Ti4InC2Sb (space group #187), (11-20) slab, slab thickness = 6.4 Å
functional: LDA
remark: doubtful: it includes the strain energy of another functional's geometry
surface energy: 2.2 J/m²

NiCoB2 (space group #11), (001) slab, slab thickness = 16.0 Å
functional: r²SCAN
work function: 4.6 eV